First-principles data

crystal & symmetry & case & theory & remark & result \\
\hline
β-Ga$_2$O$_3$ & C2/m, monoclinic & defect pair of the Ga self-interstitial and a N-for-O substitution, charge +1, spin 1/2, on the O site with 3 Ga at a mean 1.87 Å, about Cs symmetry, nucleus: O with 4 Ga at 1.89 to 2.18 Å, 3.06 Å from the atom with the most spin & r2SCAN on HSE06 geometries & this charge is never the stable one & ¹⁷O nuclear quadrupole coupling e²Qq/h -2.41 MHz; net unpaired spin inside the atomic Voronoi polyhedron 0.059 electrons \\
anatase TiO$_2$ & - & Co-for-Ti substitution, charge -1, spin 2, about Cs symmetry, nucleus: O with 2 Ti at 1.92 to 1.93 Å and 1 Co at 1.96 Å, 1.96 Å from the atom with the most spin & r2SCAN on HSE06 geometries & - & ¹⁷O nuclear quadrupole coupling e²Qq/h 1.06 MHz; net unpaired spin inside the atomic Voronoi polyhedron 0.191 electrons \\
rutile GeO2 & P42/mnm & Ag on Ge's site, charge -1, spin 1, about D2h symmetry, nucleus: O with 3 Ge at 1.86 to 1.90 Å, 4.38 Å from the atom with the most spin, mean of 2 alike & r2SCAN on HSE06 geometries & - & ¹⁷O nuclear quadrupole coupling e²Qq/h 7.59 MHz; net unpaired spin inside the atomic Voronoi polyhedron 0.017 electrons \\
monoclinic ZrO$_2$ & P2$_1$/c, monoclinic & defect pair of a N-for-O substitution and a F-for-O substitution, charge +1, spin 1/2, on the O site with 3 Zr at a mean 2.09 Å and the O site with 3 Zr at a mean 2.09 Å, about C1 symmetry, nucleus: O with 3 Zr at 2.04 to 2.18 Å, 2.73 Å from the atom with the most spin & DD-PBE0 on HSE06 geometries & this charge is never the stable one; the sign means little, as η is near 1 & ¹⁷O nuclear quadrupole coupling e²Qq/h -0.77 MHz \\
ordered Hf$_{0.5}$Zr$_{0.5}$O$_2$ & Pc, monoclinic & Co-for-Hf substitution, polar orthorhombic phase, Hf and Zr in alternate (001) planes, charge -2, spin 3/2, about C1 symmetry, nucleus: O with 2 Zr at 1.98 to 2.08 Å and 1 Co at 2.13 Å, 2.13 Å from the atom with the most spin, mean of 2 alike & r2SCAN on HSE06 geometries & - & ¹⁷O nuclear quadrupole coupling e²Qq/h 1.32 MHz; net unpaired spin inside the atomic Voronoi polyhedron 0.041 electrons \\
cubic Y$_2$O$_3$ & Ia-3, cubic & defect pair of a Zr-for-Y substitution and a Si-for-Y substitution, charge +1, spin 1/2, on the Y site with 6 O at a mean 2.28 Å and the Y site with 6 O at a mean 2.28 Å, about C1 symmetry, nucleus: O with 1 Zr at 2.19 Å and 3 Y at 2.25 to 2.34 Å, 2.19 Å from the atom with the most spin & r2SCAN on HSE06 geometries & this charge is never the stable one & ¹⁷O nuclear quadrupole coupling e²Qq/h -1.16 MHz; net unpaired spin inside the atomic Voronoi polyhedron 0.046 electrons \\
HfO$_2$ & Pca2$_1$, orthorhombic & defect pair of a Si-for-Hf substitution and a Sc-for-Hf substitution, charge -2, spin 1/2, about C1 symmetry, nucleus: O with 1 Si at 1.68 Å and 2 Hf at 2.17 to 2.22 Å, 1.68 Å from the atom with the most spin & r2SCAN on HSE06 geometries & the electron may be partly the host's own; the sign means little, as η is near 1 & ¹⁷O nuclear quadrupole coupling e²Qq/h 2.99 MHz \\
MgO & Fm-3m & Ti on Mg's site next to a vacancy of Mg, charge -2, spin 1, about C2v symmetry, nucleus: O with 5 Mg at 1.98 to 2.05 Å, 3.65 Å from the atom with the most spin, mean of 2 alike & r2SCAN on HSE06 geometries & - & ¹⁷O nuclear quadrupole coupling e²Qq/h 1.41 MHz; net unpaired spin inside the atomic Voronoi polyhedron 0.001 electrons \\
zircon-type HfSiO$_4$ & - & defect pair of an Y-for-Hf substitution and a La-for-Hf substitution, charge 0, spin 1, about C1 symmetry, nucleus: O with 1 Si at 1.66 Å and 2 Hf at 2.18 to 2.29 Å, 2.26 Å from the atom with the most spin & r2SCAN on HSE06 geometries & the defect's images may have set the spin's place & ¹⁷O nuclear quadrupole coupling e²Qq/h 3.73 MHz; net unpaired spin inside the atomic Voronoi polyhedron 0.317 electrons \\
corundum (Al$_2$O$_3$) & - & defect pair of an O vacancy and a Ga-for-Al substitution, charge +1, spin 1/2, about C1 symmetry, nucleus: O with 3 Al at 1.86 to 1.97 Å and 1 Ga at 1.90 Å, 1.9 Å from the atom with the most spin & DD-PBE0 on HSE06 geometries & this charge is never the stable one; the sign means little, as η is near 1 & ¹⁷O nuclear quadrupole coupling e²Qq/h 2.71 MHz \\
ZnO & - & defect pair of a N-for-O substitution and an Ag-for-Zn substitution, charge +2, spin 1, about Cs symmetry, nucleus: O with 1 N at 1.26 Å and 2 Zn at 2.11 Å, 1.26 Å from the atom with the most spin & r2SCAN on HSE06 geometries & - & ¹⁷O nuclear quadrupole coupling e²Qq/h -7.92 MHz; net unpaired spin inside the atomic Voronoi polyhedron 0.450 electrons \\
α-quartz SiO$_2$ & - & Ir-for-Si substitution, charge -2, spin 1/2, about C1 symmetry, nucleus: O with 1 Si at 1.58 Å and 1 Ir at 2.03 Å, 2.03 Å from the atom with the most spin & PBEsol on HSE06 geometries & the sign means little, as η is near 1 & ¹⁷O nuclear quadrupole coupling e²Qq/h 3.38 MHz \\